Calculated properties

PBEsol predicts that a (110) slab of cubic ZrRuFeSn (No. 216) (4.4 Å film) has a density of states within about 0.2 eV of the Fermi level of 1.049 states/eV per atom, a spin polarisation near the Fermi level of -67.68 % and a largest spin moment on one atom of 1.541 μB.

r²SCAN gives a (100) slab of orthorhombic Ag4Cu (No. 63) (5.9 Å film) a density of states within about 0.2 eV of the Fermi level of 0.308 states/eV per atom.

LDA gives a (100) slab of tetragonal ZrCuGeAs (No. 129) (3.7 Å film) a density of states within about 0.2 eV of the Fermi level of 0.462 states/eV per atom.

r²SCAN predicts that the (101) surface of NbV4Mn5 (P4/mmm) (8.5 Å film) has a density of states within about 0.2 eV of the Fermi level of 0.740 states/eV per atom.

r²SCAN predicts that a (010) slab of orthorhombic InSn5 (No. 65) (7.2 Å film) (remark: doubtful) has a density of states within about 0.2 eV of the Fermi level of 0.748 states/eV per atom.

HSE12 gives a (010) slab of monoclinic PtSeTe (No. 11) (9.8 Å film) a density of states within about 0.2 eV of the Fermi level of 0.190 states/eV per atom.

rev-vdW-DF2 predicts that a (110) slab of tetragonal V8Au (No. 139) (12.5 Å film) has a density of states within about 0.2 eV of the Fermi level of 1.379 states/eV per atom.

r²SCAN predicts that a (101) slab of tetragonal HfZr4C4 (No. 87) (11.8 Å film) has a density of states within about 0.2 eV of the Fermi level of 0.378 states/eV per atom.

HISS gives cubic Y6In2C (No. 225) a density of states within about 0.2 eV of the Fermi level of 0.745 states/eV per atom.

BEEF-vdW predicts that a (110) slab of tetragonal Fe4NiAl5 (No. 123) (4.0 Å film) (remark: doubtful) has a density of states within about 0.2 eV of the Fermi level of 0.731 states/eV per atom and a spin polarisation near the Fermi level of -38.69 %.

r²SCAN gives a (11-20) slab of rhombohedral Co2AgAl4 (No. 166) (5.6 Å film) a density of states within about 0.2 eV of the Fermi level of 0.526 states/eV per atom, a spin polarisation near the Fermi level of -38.69 % and a largest spin moment on one atom of 1.528 μB.

r2SCAN+rVV10+SOC gives a (110) slab of orthorhombic Nb3SiN (No. 63) (6.3 Å film) a density of states within about 0.2 eV of the Fermi level of 0.590 states/eV per atom.

r2SCAN+SOC predicts that a (10-11) slab of rhombohedral Y4Ir2Pd (No. 166) (8.2 Å film) has a density of states within about 0.2 eV of the Fermi level of 0.783 states/eV per atom.

optB88-vdW predicts that a (100) slab of tetragonal Zr2InAl (No. 139) (4.3 Å film) has a density of states within about 0.2 eV of the Fermi level of 1.756 states/eV per atom.

LDA gives the (001) surface of Sc3SiSe (P21/m) (15.1 Å film) a density of states within about 0.2 eV of the Fermi level of 0.835 states/eV per atom.

r²SCAN predicts that a (110) slab of tetragonal Mg3Sc4Ru (No. 123) (11.4 Å film) (remark: doubtful) has a density of states within about 0.2 eV of the Fermi level of 0.998 states/eV per atom.